Calculated properties

At the r²SCAN+rVV10 level, O4 Sn3 [No. 14] shows a lowest optical phonon at the zone centre (negative if imaginary) of 77.24 cm⁻¹.

According to r²SCAN, γ-Ge₃N₄ (-1.5% uniaxial strain along [111]) has a volume of 9.8 Å³ per atom.

According to r²SCAN, As2 Ga1 In3 Sb2 [No. 8] has a volume of 30.2 Å³ per atom.

According to HSE, Ag4 B1 Ni2 Ti2 [No. 139] has a magnetic moment of 0.48 μB per atom.

According to HSE, Ag4TiTe4 [I-42m] has a lattice constant a of 6.501 Å, a lattice constant c of 12.73 Å, a density of 6.110 g/cm³, a mean distance to the nearest neighbour of 2.711 Å and a mean distance from Te to its 5 nearest neighbours of 2.772 Å.

At the r²SCAN level, Al2 B1 Ga1 P4 [No. 160] (+2.4% biaxial strain in the (0001) plane) shows a lattice constant a of 3.805 Å, a lattice constant c of 36.35 Å, a density of 2.824 g/cm³, a mean distance to the nearest neighbour of 2.240 Å, a shortest distance from Al to its first shell of neighbours of 2.345 Å and a longest distance from Al to its first shell of neighbours of 2.370 Å.

At the GFN1-xTB (tight binding) level, SnSi5 [P3m1] (remark: without LO-TO splitting) shows a highest zone-center phonon of 467 cm⁻¹.

According to r²SCAN, Co2 Ga1 Hf1 [No. 225] (-3% uniaxial strain along [111]) has a density of states within about 0.2 eV of the Fermi level of 0.323 states/eV per atom, a mean Fermi velocity of 4.443 10⁵ m/s, a spin polarisation near the Fermi level of 79.93 %, a largest spin moment on one atom of 0.754 μB, an energy relative to the unstrained cell of 10.98 meV/atom and a uniaxial stress, positive in tension of -9.166 GPa.

According to GGA-PBEsol, Se1 Sn1 Te3 Zn3 [No. 160] has a volume of 25.7 Å³ per atom.

According to PBEsol+SOC, Au2 Ge2 Mg1 Sr1 [No. 164] (remark: doubtful: it includes the strain energy of another functional's geometry) has a formation energy of -0.56 eV per atom.

At the PET-OMat-S (machine-learned potential) level, CsLiCdS2 [I-4m2] shows an elastic constant C44 of 8.77 GPa, a Poisson's ratio (Hill average) of 0.270, a longitudinal speed of sound in a polycrystal of 3.233 km/s, a transverse speed of sound in a polycrystal of 1.815 km/s and an elastic Debye temperature of 201.3 K.

According to GGA-PBEsol, Al2 In1 N6 Sc3 [No. 164] has a hole mass (harmonic mean over directions) of 0.627 m_e, a shear modulus (Hill average) of 132.9 GPa, a Young's modulus (Hill average) of 331.7 GPa, an elastic constant C11 of 424.8 GPa and an elastic constant C12 of 134.4 GPa.

At the GGA-PBEsol level, B6 P1 [No. 166] (at 5 GPa) shows an electron effective mass of 0.37 electron masses.

According to DFT-LDA, TaPtSi [Pnma] has a volume of 14.7 Å³ per atom.

At the OFR2 level, La3Ti3Al2C2 [Fmmm] shows a volume of 20.5 Å³ per atom.

According to HSE06+D3(BJ), S2 Sb2 Te1 [No. 166] has a theoretical smallest direct gap of 1.262 eV.

At the GGA-PBEsol level, Ba4 Se3 Te1 [No. 47] shows an elastic Debye temperature of 202.4 K.

At the r²SCAN level, Ag1 Au3 Cs6 I2 [No. 107] shows a formation energy of -0.79 eV per atom.

At the r²SCAN level, ScMo5 [Cmmm] shows a volume of 16.2 Å³ per atom.

At the HSE03 level, Hf1 Mn1 Pt1 Ti1 [No. 99] shows a theoretical band gap of 0.00 eV.

According to r²SCAN, Mg2 Sc1 Y3 [No. 123] (+1.5% uniaxial strain along [100]) (remark: without LO-TO splitting) has a highest zone-center phonon of 223 cm⁻¹.

According to DD-RSH-CAM+SOC, Ca2 S4 Th1 [No. 65] has a theoretical smallest direct gap of 4.172 eV.

According to r²SCAN, Ba2 Mg2 S3 Se1 [No. 25] (+2% uniaxial strain along [001]) has a lowest optical phonon at the zone centre (negative if imaginary) of 47.99 cm⁻¹, a mean electronic relative permittivity of 4.697 and a long-wavelength refractive index (mean over directions) of 2.167.

According to MS2, half-Heusler CoNbSb (on the lattice of CoZnSb) has a magnetic moment of 0.00 μB per atom.